DFT results

C40 TaSi₂, (0001)-oriented surface, 6.5 Å film by LDA => surface formation energy 2.67 J/m2
monoclinic InGaO3 (C2/m), (100) surface, 12.7 Å film by RPBE (remark: doubtful: it includes the strain energy of another functional's geometry) => surface formation energy 0.22 J/m2
niobium vanadium oxide (NbVO₅) (Cm, no. 8), (010)-oriented surface, 3.7 Å film by r²SCAN => surface formation energy 0.58 J/m2
B2 N1 P1 (R3m, no. 160), (11-20)-oriented surface, 5.8 Å film by PET-MAD-S 1.6 (machine-learned potential) => surface formation energy -0.03 J/m2
Sc3InN4 (R-3m), (11-20) surface, 8.0 Å film by GGA-PBEsol => surface formation energy 2.58 J/m2
chalcopyrite MgSiN2 (I-42d), (110) surface, 6.5 Å film by GGA-PBEsol => surface formation energy 2.21 J/m2
scandium aluminum nitride (Sc₂AlN₃) (P-3m1, no. 164), (10-10)-oriented surface, 8.1 Å film by GGA-PBEsol (remark: doubtful: it includes the strain energy of another functional's geometry) => surface formation energy 3.14 J/m2
titanium niobium phosphide (TiNbP₂) (Imm2, no. 44), (100)-oriented surface, 9.9 Å film by GGA-PBEsol (remark: doubtful: it includes the strain energy of another functional's geometry) => surface formation energy 2.62 J/m2